Crystal & Space group & Method & Calculated smallest valence-to-conduction band separation at the same k-point [eV] & Quasiparticle weight at the valence band maximum & Z_CBM & Calculated band gap including spin-orbit coupling [eV] & Calculated minimum direct band gap with spin-orbit coupling [eV] \\
\hline
GaAl4P5 & Imm2 & GW (G0W0 from r2SCAN) & 2.62 & 0.78 & 0.80 & 2.56 & 2.62 \\